Simulation summary

gaseous OsS3, name: osmium trisulfide
functional: ωB97M-V without VV10//ωB97X-D3(BJ)
permanent dipole moment: 0.00 D

gaseous TiClBr3, name: tribromochlorotitanium
functional: ωB97M-V without VV10//ωB97X-D3(BJ)
permanent dipole moment: 0.14 D

gaseous TeH(NEt2)
functional: PBE0-D3(BJ)
dipole moment μ: 1.14 D
HOMO level: -6.19 eV
computed HOMO-LUMO energy gap: 5.37 eV
zero-point vibrational energy (ZPVE): 381.5 kJ mol⁻¹
standard molar entropy at 298 K: 392 J/(mol K)
strongest infrared absorption peak, harmonic wavenumber: 2044 cm^-1

gaseous MoMe5, name: pentamethylmolybdenum
functional: ωB97M-V without VV10//ωB97X-D3(BJ)
permanent dipole moment: 1.39 D

gaseous Cd2(S2CNEt2)4, from the crystal with space group P21/c, 2 formula units per primitive cell
functional: rev-vdW-DF2
permanent dipole moment: 0.00 D
lowest vibrational frequency in the harmonic approximation: 4 cm^-1
average cadmium–sulfur bond length: 2.654 Å

gaseous Mo(OC6H5)(OH)F4
functional: ωB97X-D3(BJ)
total dipole moment: 5.44 D

isolated neutral Ar–V atom pair, lowest electronic state found, positive if the V end is positive
functional: scalar-relativistic r²SCAN
dipole moment function μ(R) at R = 1.1 Å: 0.54 D
dipole moment function μ(R) at R = 1.2 Å: 0.84 D
dipole moment function μ(R) at R = 1.3 Å: 0.69 D
dipole moment function μ(R) at R = 1.4 Å: 0.34 D
dipole moment function μ(R) at R = 1.5 Å: -0.08 D
dipole moment function μ(R) at R = 1.6 Å: -0.51 D

gaseous PF2Br, name: bromodifluorophosphine
functional: ωB97M-V without VV10//ωB97X-D3(BJ)
permanent dipole moment: 0.96 D
electronic contribution to the mean static polarizability: 7.24 Å³